Computed values

We ran r²SCAN on HSE06 geometries on the N_O–Mg_In complex in cubic In2O3 (charge +1, spin 1/2, on the In site with 6 O at a mean 2.19 Å, about C1 symmetry, nucleus: In with 5 O at 2.08 to 2.20 Å, 3.06 Å from the atom with the most spin) (remark: the isotropic part lacks core polarization) and found that its ¹¹⁵In isotropic hyperfine constant is -21.0 MHz and its ¹¹⁵In dipolar hyperfine coupling T (A∥ = A_iso + 2T) is 1.31 MHz.